1. F1 In3 O4 (space group P$\bar{3}$): G0W0 from r²SCAN calculated band gap by G0W0 3.08 eV
2. orpiment (diarsenic trisulfide), against: CdTe: G0W0 from r²SCAN calculated band gap by G0W0 2.67 eV [observed: band gap = 2.5 eV (monoclinic)]